First-principles data

KNaO6At2 (R3) | PBEsol | m_e* 0.28 m_e
BaAl2Se2Te2 (Cccm, #66) | MVS | m_e* 0.46 m_e
ordered Cs0.75Rb0.25O (C2, #5) | LDA | m_e* 1.62 m_e
Mg2CdZnO4 (P-42m, #111) | PBEsol | m_e* 0.23 m_e
Cd2SnGeP4 (I-4, #82) | optB88-vdW | m_e* 0.06 m_e
Cd2Zn2SSe3 (Amm2) | LDA | m_e* 0.07 m_e
ordered In0.8Ga0.2P (I-4, #82) | HLE17 | m_e* 0.08 m_e
Mg2ZnBN3 (P63/mmc, #194) | r2SCAN | m_e* 0.24 m_e